r2SCAN run on NbPd₅Zn (P4/mmm) finished: states at the Fermi level per eV per atom of its element (Nb 4d) = 0.45, states at the Fermi level per eV per atom of its element (Pd 4d) = 0.075, states at the Fermi level per eV per atom of its element (Zn 3d) = 0.005
r2SCAN run on BaMg3Ag (P63/mmc) finished: states at the Fermi level per eV per atom of its element (Ba 5d) = 2.04, states at the Fermi level per eV per atom of its element (Ag 4d) = 0.032
r2SCAN run on Ti10Si3Sb3 (P-62m) finished: states at the Fermi level per eV per atom of its element (Ti 3d) = 1.09, states at the Fermi level per eV per atom of its element (Si 3p) = 0.069, states at the Fermi level per eV per atom of its element (Sb 5s) = 0.008, states at the Fermi level per eV per atom of its element (Sb 5p) = 0.057
r²SCAN+rVV10 run on Sb₃SeS₃ (P1̄) finished: states at the Fermi level per eV per atom of its element (Sb 5s) = 0.021, states at the Fermi level per eV per atom of its element (Sb 5p) = 0.18, states at the Fermi level per eV per atom of its element (Se 4p) = 0.14, states at the Fermi level per eV per atom of its element (S 3p) = 0.088